DFT results

SnMgNa2 (P6_3/mmc) by DFT (r2SCAN) → energy separation ΔE to the next valence band 0.00 eV
VCs2IBr5 (I4mm) by r2SCAN+U+rVV10 → in-plane electron effective mass m*ab 1.7 m_0, electron effective mass along the c axis 3.6 m_0
CrSrF5 (P2_1/c) by r2SCAN+U shifted to the HSE06 gap → refractive index n (λ → ∞) 1.46, high-frequency relative permittivity 2.14, refractive index at a wavelength of 589 nm 1.47, long-wavelength Δn 0.023, birefringence value (Δn) at λ = 589 nm 0.024, νd 73
α-Cr2SrO4 by r2SCAN+U → first-order pressure coefficient of the electronic gap 8.3 meV/GPa, calculated volume deformation potential of the band gap aV -1.12 eV, calculated aV (lowest direct gap) -1.40 eV, volume dependence of the magnetic moment, ∂ln m/∂ln V 0.20, B 134 GPa
Sn2Pd2Y (I4/mmm) by DFT (r2SCAN) → imaginary part of the interband dielectric function at 3 eV 10, imaginary part of the interband dielectric function at 5 eV 7.6
Sn4PtPd15 (P4/mmm) by DFT (r2SCAN) → real dielectric function ε1(633 nm) -6.8, imaginary permittivity ε″ at 633 nm 28
ScInO3 (Pnma) by DFT (r2SCAN) → magnitude of e²qQ/h at the In site 239 MHz, highest-frequency In NQR line 39.4 MHz
MoNb2Ti6 (P-3m1) by DFT (r2SCAN) → free-carrier plasma energy without interband screening 3.71 eV, lowest unscreened intraband plasma energy over electric-field directions 3.64 eV, lowest plasmon energy ħω_pl 9.86 eV, −Re(ε)/Im(ε) at a wavelength of 633 nm 0.13, fraction of incident sunlight absorbed by an opaque specimen 38 %, visible light transmittance of a 10 nm film 26 %